Computed values

non-crystalline In–Ga–Zn oxide with [In]:[Ga]:[Zn] = 5:1:3, O atom (bonded to 3 In and 1 Zn; 3.13 Å from the defect) at an O vacancy holding two H (charge 0; as two H on metals; the missing O was bonded to 3 In and 1 Zn; nearest metals In at 1.9 Å, In at 2.5 Å, In at 2.5 Å, Zn at 2.6 Å and In at 3.6 Å)
functional: DFT-r2SCAN
remark: such values missed their lab check; a learned potential made the glass
¹⁷O quadrupolar coupling constant C_Q: -1.94 MHz
asymmetry η_Q of the quadrupole coupling tensor: 0.79

a-InGaZnO4 (cooling rate 270 K/ps), O atom (bonded to 1 In, 1 Ga and 2 Zn; 3.09 Å from the defect) at interstitial H (charge -1; as a hydroxyl; nearest metals Ga at 2.3 Å, Ga at 2.3 Å, Zn at 2.4 Å, Zn at 2.5 Å and In at 3.2 Å)
functional: LAK on r2SCAN geometries
remark: such values missed their lab check; a learned potential made the glass; metals trap two of the electrons, and in HSE06 such forms are almost never as stable as charge +1; includes a lasting rearrangement of the glass; the sign means little, as η is near 1
¹⁷O quadrupolar coupling constant C_Q: -3.29 MHz

amorphous gallium zinc oxide with an atomic Ga:Zn ratio of 5:1, O atom (bonded to 3 Ga; 2.41 Å from the defect) at an O vacancy holding one H (charge -1; as H on metal; the missing O was bonded to 3 Ga; nearest metals Ga at 1.6 Å, Ga at 1.8 Å, Ga at 2.1 Å, Ga at 3.4 Å and Ga at 3.4 Å)
functional: HSE06 on r2SCAN geometries
remark: such values missed their lab check; a learned potential made the glass; metals trap two of the electrons, and in HSE06 such forms are almost never as stable as charge +1
¹⁷O quadrupolar coupling constant C_Q: 4.32 MHz

amorphous In-Zn oxide (In:Zn = 1:2), O atom (bonded to 3 In and 1 Zn at 2.05 to 2.20 Å), defect-free, quenched sample 2
functional: LAK on r2SCAN geometries
remark: such values missed their lab check; a learned potential made the glass
¹⁷O quadrupolar coupling constant C_Q: 2.09 MHz

amorphous In-Ga-Zn oxide (In:Ga:Zn = 1:1:4), O atom (bonded to 1 In and 2 Ga; 3.18 Å from the defect) at an O vacancy (charge +2; the missing O was bonded to 1 In, 1 Ga and 1 Zn; nearest metals In at 2.3 Å, Zn at 2.5 Å, Ga at 2.7 Å, In at 3.4 Å and In at 3.5 Å)
functional: DFT-r2SCAN
remark: such values missed their lab check; a learned potential made the glass
¹⁷O quadrupolar coupling constant C_Q: 4.62 MHz
asymmetry η_Q of the quadrupole coupling tensor: 0.71

amorphous indium gallium oxide with an atomic In:Ga ratio of 1:1, O atom (bonded to 3 In and 1 Ga; 2.33 Å from the defect) at an O vacancy (charge +2; the missing O was bonded to 1 In and 3 Ga; nearest metals In at 2.0 Å, Ga at 2.3 Å, Ga at 2.5 Å, Ga at 2.6 Å and Ga at 2.9 Å)
functional: LAK on r2SCAN geometries
remark: such values missed their lab check; a learned potential made the glass
¹⁷O quadrupolar coupling constant C_Q: 2.70 MHz

non-crystalline In–Ga–Zn oxide with [In]:[Ga]:[Zn] = 2:1:2, O atom (bonded to 1 In and 2 Ga; to 2 In and 2 Ga without the defect; 2.79 Å from the defect) at an O vacancy holding two H (charge 0; as two H on metals; the missing O was bonded to 1 In, 1 Ga and 2 Zn; nearest metals Zn at 2.0 Å, Zn at 2.0 Å, Ga at 2.5 Å, In at 2.8 Å and Zn at 3.1 Å)
functional: DFT-r2SCAN
remark: such values missed their lab check; a learned potential made the glass; includes a lasting rearrangement of the glass
¹⁷O quadrupolar coupling constant C_Q: 4.91 MHz
asymmetry η_Q of the quadrupole coupling tensor: 0.10

non-crystalline In–Ga–Zn oxide with [In]:[Ga]:[Zn] = 1:3:2, O atom (bonded to 3 Ga at 1.87 to 1.90 Å), defect-free, quenched sample 7
functional: r2SCAN with semicore states
remark: such values missed their lab check; a learned potential made the glass
¹⁷O quadrupolar coupling constant C_Q: 6.28 MHz

amorphous indium gallium oxide with an atomic In:Ga ratio of 3:1, O atom (bonded to 2 In and 1 Ga at 1.90 to 2.05 Å), defect-free, quenched sample 1
functional: r2SCAN with semicore states
remark: such values missed their lab check; a learned potential made the glass
¹⁷O quadrupolar coupling constant C_Q: 5.85 MHz

non-crystalline In–Ga–Zn oxide with [In]:[Ga]:[Zn] = 10:1:1, O atom (bonded to 4 In at 2.14 to 2.34 Å), defect-free, quenched sample 3
functional: DFT-r2SCAN
remark: such values missed their lab check; a learned potential made the glass
¹⁷O quadrupolar coupling constant C_Q: 1.81 MHz
asymmetry η_Q of the quadrupole coupling tensor: 0.28

amorphous indium gallium oxide with an atomic In:Ga ratio of 1:5, O atom (bonded to 3 Ga; 3.64 Å from the defect) at interstitial H (charge +1; as a hydroxyl; nearest metals Ga at 2.4 Å, Ga at 2.5 Å, In at 2.7 Å, Ga at 2.8 Å and Ga at 3.0 Å)
functional: LAK on r2SCAN geometries
remark: such values missed their lab check; a learned potential made the glass
¹⁷O quadrupolar coupling constant C_Q: 3.66 MHz

amorphous In-Zn oxide (In:Zn = 1:3), O atom (bonded to 1 In and 3 Zn; 3.07 Å from the defect) at an O vacancy (charge 0; the missing O was bonded to 4 Zn; nearest metals Zn at 1.5 Å, Zn at 1.9 Å, Zn at 2.2 Å, Zn at 2.3 Å and Zn at 3.3 Å)
functional: LAK on r2SCAN geometries
remark: such values missed their lab check; a learned potential made the glass; includes a lasting rearrangement of the glass
¹⁷O quadrupolar coupling constant C_Q: -0.83 MHz

non-crystalline In–Ga–Zn oxide with [In]:[Ga]:[Zn] = 3:1:2, O atom (bonded to 2 In and 2 Zn at 1.89 to 2.64 Å), defect-free, quenched sample 7
functional: LAK on r2SCAN geometries
remark: such values missed their lab check; a learned potential made the glass; the sign means little, as η is near 1
¹⁷O quadrupolar coupling constant C_Q: 1.43 MHz

non-crystalline In–Ga–Zn oxide with [In]:[Ga]:[Zn] = 2:1:1, O atom (bonded to 1 In and 2 Ga at 1.86 to 2.12 Å), defect-free, quenched sample 2
functional: LAK on r2SCAN geometries
remark: such values missed their lab check; a learned potential made the glass
¹⁷O quadrupolar coupling constant C_Q: 5.32 MHz

amorphous-phase Ga2O3, O atom (bonded to 3 Ga; 3.08 Å from the defect) at interstitial H (charge +1; as a hydroxyl; nearest metals Ga at 2.4 Å, Ga at 2.5 Å, Ga at 2.6 Å, Ga at 2.7 Å and Ga at 3.2 Å)
functional: DFT-r2SCAN
remark: such values missed their lab check; a learned potential made the glass
¹⁷O quadrupolar coupling constant C_Q: 5.90 MHz
asymmetry η_Q of the quadrupole coupling tensor: 0.12

non-crystalline In–Ga–Zn oxide with [In]:[Ga]:[Zn] = 1:3:6, O atom (bonded to 1 Ga and 2 Zn; 3.43 Å from the defect) at an O vacancy (charge +2; the missing O was bonded to 1 Ga and 3 Zn; nearest metals Zn at 2.1 Å, Zn at 2.4 Å, Ga at 2.5 Å, Ga at 2.9 Å and Zn at 3.2 Å)
functional: DFT-r2SCAN
remark: such values missed their lab check; a learned potential made the glass; the structure isn't a minimum in HSE06; includes a lasting rearrangement of the glass
¹⁷O quadrupolar coupling constant C_Q: 3.75 MHz
asymmetry η_Q of the quadrupole coupling tensor: 0.76

amorphous indium gallium oxide with an atomic In:Ga ratio of 2:1, O atom (bonded to 3 In and 1 Ga at 1.83 to 2.45 Å), defect-free, quenched sample 1
functional: HSE06 on r2SCAN geometries
remark: such values missed their lab check; a learned potential made the glass
¹⁷O quadrupolar coupling constant C_Q: 3.12 MHz

amorphous indium zinc oxide with an atomic In:Zn ratio of 2:1, O atom (bonded to 2 In and 2 Zn; 3.54 Å from the defect) at interstitial H (charge +1; as a hydroxyl; nearest metals In at 2.6 Å, In at 2.6 Å, Zn at 2.7 Å, Zn at 2.8 Å and Zn at 3.0 Å)
functional: HSE06 on r2SCAN geometries
remark: such values missed their lab check; a learned potential made the glass; includes a lasting rearrangement of the glass
¹⁷O quadrupolar coupling constant C_Q: -1.11 MHz

non-crystalline In–Ga–Zn oxide with [In]:[Ga]:[Zn] = 1:1:2, O atom (bonded to 2 In and 2 Zn; 3.78 Å from the defect) at interstitial H (charge -1; as a hydroxyl; nearest metals Zn at 2.5 Å, Zn at 2.6 Å, Ga at 2.9 Å, In at 3.4 Å and Ga at 3.5 Å)
functional: HSE06 on r2SCAN geometries
remark: such values missed their lab check; a learned potential made the glass; metals trap two of the electrons, and in HSE06 such forms are almost never as stable as charge +1
¹⁷O quadrupolar coupling constant C_Q: -1.75 MHz

non-crystalline In–Ga–Zn oxide with [In]:[Ga]:[Zn] = 4:2:3, O atom (bonded to 1 Ga and 2 Zn; 3.23 Å from the defect) at an O vacancy holding one H (charge +1; as H on metal; the missing O was bonded to 1 In, 1 Ga and 1 Zn; nearest metals Ga at 1.9 Å, Zn at 2.3 Å, In at 2.6 Å, Zn at 3.0 Å and In at 3.5 Å)
functional: DFT-r2SCAN
remark: such values missed their lab check; a learned potential made the glass
¹⁷O quadrupolar coupling constant C_Q: 4.41 MHz
asymmetry η_Q of the quadrupole coupling tensor: 0.47

amorphous indium zinc oxide with an atomic In:Zn ratio of 1:1, O atom (bonded to 2 In and 2 Zn; 3.98 Å from the defect) at an O vacancy holding two H (charge 0; as two H on metals; the missing O was bonded to 4 In; nearest metals In at 2.1 Å, In at 2.2 Å, In at 2.2 Å, In at 2.3 Å and Zn at 3.5 Å)
functional: DFT-r2SCAN
remark: such values missed their lab check; a learned potential made the glass
¹⁷O quadrupolar coupling constant C_Q: 2.76 MHz
asymmetry η_Q of the quadrupole coupling tensor: 0.72

amorphous indium gallium oxide with an atomic In:Ga ratio of 1:2, O atom (bonded to 1 In and 2 Ga at 1.85 to 2.28 Å), defect-free, quenched sample 1
functional: r2SCAN with semicore states
remark: such values missed their lab check; a learned potential made the glass
¹⁷O quadrupolar coupling constant C_Q: 4.38 MHz

amorphous In-Ga-Zn oxide (In:Ga:Zn = 2:2:1), O atom (bonded to 1 In, 2 Ga and 1 Zn; 3.78 Å from the defect) at interstitial H (charge +1; as a hydroxyl; nearest metals In at 2.4 Å, In at 2.6 Å, Ga at 2.7 Å, In at 3.1 Å and In at 3.3 Å)
functional: HSE06 on r2SCAN geometries
remark: such values missed their lab check; a learned potential made the glass; includes a lasting rearrangement of the glass
¹⁷O quadrupolar coupling constant C_Q: -2.46 MHz

non-crystalline In–Ga–Zn oxide with [In]:[Ga]:[Zn] = 1:2:1, O atom (bonded to 3 Ga; 3.96 Å from the defect) at interstitial H (charge +1; as a hydroxyl; nearest metals In at 2.7 Å, Ga at 2.9 Å, In at 2.9 Å, Ga at 3.2 Å and Ga at 3.3 Å)
functional: HSE06 on r2SCAN geometries
remark: such values missed their lab check; a learned potential made the glass; includes a lasting rearrangement of the glass
¹⁷O quadrupolar coupling constant C_Q: 5.33 MHz